Ti3ZnAl3Si2 (#189), cell parameters taken from Sc3ZnAl3Si2
functional: TPSS
magnetic moment per atom: 0.09 μ_B/atom

Co2FeGa (#123), cell parameters taken from Co2FeAl
functional: BLYP
magnetic moment per atom: 1.23 μ_B/atom
observed: unstrained Co2FeGa (Fm-3m): saturation moment per atom 1.3 μB (low temperature compared to Tc, SQUID magnetometry)